formula; case; method; remark; ¹⁷O a_iso [MHz]; ¹⁷O hyperfine principal value (smallest in magnitude) [MHz]; intermediate-magnitude principal value of the ¹⁷O hyperfine tensor [MHz]; principal ¹⁷O hyperfine coupling constant of largest magnitude [MHz]
amorphous InGaZnO₄ with a low mass density of 4.75 g cm⁻³; "O atom (neighbours Zn at 2.10 Å (which has 4 O), In at 2.15 Å (5 O), In at 2.16 Å (3 O), In at 2.36 Å (6 O); 2.87 Å from the defect) at an O vacancy (charge +1; the missing O was bonded to 2 In and 1 Zn; nearest metals In at 2.0 Å, In at 2.5 Å, Zn at 2.7 Å, Ga at 3.3 Å and In at 3.6 Å)"; r²SCAN; "not checked against measurements; a learned potential made the glass; this form is never the stable one in HSE06"; -54.2; -40.6; -40.8; -81.2